{"compound": "hexagonal MoS₂ (0001)/cubic PbTe (100) interface", "method": "r²SCAN+rVV10", "work of separation per unit area [J/m2]": 0.355, "d_min (film–substrate) [Å]": 3.55, "dipole-induced potential shift at the interface [eV]": 0.197}
{"compound": "Fm-3m TiC(100) on Cmcm CaTi2O4(001)", "method": "r²SCAN+rVV10", "work of separation per unit area [J/m2]": 2.03, "d_min (film–substrate) [Å]": 2.06, "contact potential across the interface [eV]": 1.69}
{"compound": "orthorhombic Zr₃AlN (021)/β-Mg₂V₂O₇ (001) interface", "method": "r²SCAN+rVV10", "remark": "this method failed a lab check: work of separation", "work of separation per unit area [J/m2]": 2.61}
{"compound": "cubic LaCd (111)/InSe (0001) [P6̄m2] interface", "method": "r²SCAN+rVV10", "remark": "this method failed a lab check: work of separation", "work of separation per unit area [J/m2]": 2.04}